AsCaO$_8$PSr$_2$ (R3m) was studied in HSE06 hybrid DFT (remark: doubtful: it includes the strain energy of another functional's geometry), where its mixing energy relative to Sr$_2$CaP$_2$O$_8$ and Sr$_2$CaAs$_2$O$_8$ in the R$\bar{3}$m structure equals 9.351 meV/atom.